First-principles data

DFT (PBEsol) run on orthorhombic MoNbNi [Ima2, No. 46] finished: bulk elastic modulus = 240 GPa
MACE-MPA-0 (machine-learned potential) run on TiCo7 [Fm-3m] finished: bulk elastic modulus = 185 GPa
PET-MAD-S 1.6 (machine-learned potential) run on tetragonal AgAuCu2 [I4/mmm, No. 139] finished: bulk elastic modulus = 124 GPa
PET-MAD-S 1.6 (machine-learned potential) run on orthorhombic PtS4Sn [Imma, No. 74] finished: bulk elastic modulus = 47 GPa